According to LAK on r2SCAN geometries, an O atom (bonded to 1 Ga and 2 Zn; 2.62 Å from the defect) at interstitial H (charge +1; as a hydroxyl; nearest metals Ga at 2.4 Å, Ga at 2.6 Å, Zn at 2.6 Å, Ga at 2.6 Å and Zn at 3.2 Å) in Ga-Zn-O in the amorphous phase (Ga:Zn at. ratio 2:1) (remark: such values missed their lab check; a learned potential made the glass; the sign means little, as η is near 1) has a ¹⁷O quadrupole coupling constant (C_Q) of -2.98 MHz.

According to HSE06 + transition-state theory with a kT/h prefactor, a regular O atom near the interface of SiO2 on the polar faces of 4H-SiC (2.5 Å into the amorphous SiO2 from interface 2, the C face, (000-1), of 4H-SiC against SiO2, total charge +1, reaction: H in a bond of the channel → H on the interface's O) (remark: one path at one site in one model; the bonds that change differ from those named; may include a change elsewhere in the stack; not checked against measurements) has a decadic logarithm of the forward rate constant in 1/s, corrected for zero-point energy, at 125 °C of -6.4, a decadic logarithm of the forward rate constant in 1/s, corrected for zero-point energy, at 400 °C of 1.7, a log10 of the reverse-reaction rate per second with zero-point vibrational energy correction, 125 °C of -8.9 and a log10 of the reverse-reaction rate per second with zero-point vibrational energy correction, 400 °C of 0.2.